DFT (PBE) run on HfNiSi2 (Pmn21), (100) face, d_slab = 3.9 Å finished: density of states within about 0.2 eV of the Fermi level = 0.432 states/eV per atom